DFT results

a-InGaZnO (In:Ga:Zn = 1:1:4), O atom (bonded to 1 Ga and 2 Zn at 1.82 to 1.89 Å), defect-free, quenched sample 4 by r2SCAN with semicore states (remark: such values missed their lab check; a learned potential made the glass) => C_Q(¹⁷O) 4.37 MHz
a-InGaZnO$_4$ (low density, 4.75 g/cc), O atom (bonded to 2 In, 1 Ga and 1 Zn; 2.77 Å from the defect) at an O vacancy holding one H (charge +1; as H on metal; the missing O was bonded to 2 In and 1 Zn; nearest metals In at 1.7 Å, In at 2.4 Å, Ga at 3.1 Å, Zn at 3.3 Å and In at 3.6 Å) by LAK on r2SCAN geometries (remark: such values missed their lab check; a learned potential made the glass) => C_Q(¹⁷O) 2.83 MHz
amorphous Ga-Zn oxide (Ga:Zn = 2:1), O atom (bonded to 2 Ga and 2 Zn; to 1 Ga and 2 Zn without the defect; 3.93 Å from the defect) at interstitial H (charge -1; as H on metal; nearest metals Zn at 1.7 Å, Zn at 1.8 Å, Zn at 1.9 Å, Ga at 3.1 Å and Ga at 3.5 Å) by HSE06 on r2SCAN geometries (remark: such values missed their lab check; a learned potential made the glass; usually not the lowest form at this charge; includes a lasting rearrangement of the glass) => C_Q(¹⁷O) 2.97 MHz
a-InGaZnO (In:Ga:Zn = 5:1:3), O atom (bonded to 2 In and 2 Zn; 3.12 Å from the defect) at an O vacancy holding one H (charge +1; as H on metal; the missing O was bonded to 1 Ga and 2 Zn; nearest metals Ga at 1.8 Å, Zn at 2.0 Å, Zn at 2.3 Å, Zn at 2.9 Å and Zn at 3.2 Å) by DFT-r2SCAN (remark: such values missed their lab check; a learned potential made the glass) => C_Q(¹⁷O) -2.70 MHz, EFG asymmetry parameter η 0.75
amorphous In-Ga-Zn oxide (In:Ga:Zn = 1:1:2), O atom (bonded to 1 In, 1 Ga and 2 Zn; to 2 In and 2 Zn without the defect; 3.72 Å from the defect) at an O vacancy (charge +2; the missing O was bonded to 2 In and 2 Zn; nearest metals In at 2.0 Å, Zn at 2.4 Å, In at 2.5 Å, Zn at 3.2 Å and Zn at 3.3 Å) by LAK on r2SCAN geometries (remark: such values missed their lab check; a learned potential made the glass; includes a lasting rearrangement of the glass) => C_Q(¹⁷O) 2.55 MHz
a-InGaO (In:Ga = 3:1), O atom (bonded to 4 In; 3.48 Å from the defect) at interstitial H (charge +1; as a hydroxyl; nearest metals In at 2.7 Å, In at 2.8 Å, In at 2.8 Å, Ga at 3.0 Å and In at 3.2 Å) by HSE06 on r2SCAN geometries (remark: such values missed their lab check; a learned potential made the glass; includes a lasting rearrangement of the glass) => C_Q(¹⁷O) 2.67 MHz
amorphous In-Ga-Zn oxide (In:Ga:Zn = 3:2:1), O atom (bonded to 1 In and 2 Ga at 1.86 to 2.17 Å), defect-free, quenched sample 1 by r2SCAN with semicore states (remark: such values missed their lab check; a learned potential made the glass) => C_Q(¹⁷O) 5.16 MHz
a-InGaZnO (In:Ga:Zn = 4:2:3), O atom (bonded to 2 In and 1 Ga at 1.93 to 2.16 Å), defect-free, quenched sample 6 by HSE06 on r2SCAN geometries (remark: such values missed their lab check; a learned potential made the glass) => C_Q(¹⁷O) 4.51 MHz